Simulation summary

Compound & System & Functional & Remark & Energy change on ligand uptake [eV] \\
\hline
F-covered monoclinic ZrO$_{2}$($\bar{1}$11), 18.0 F atoms/nm² & reaction ZrI* + F* + HI(g) → ZrI2* + HF(g) at a top Zr atom (originally bonded to 6 F; already out on the surface, 6.4 Å from its lattice site), in a rebuilt form of the surface, 1.33 nm² cell & ωB97M-V//r2SCAN+rVV10 & not checked against measurements; a state may be metastable; the surface has many rebuilt forms, and lower ones may exist; the surface is metastable, as it has a lower form & 0.41 \\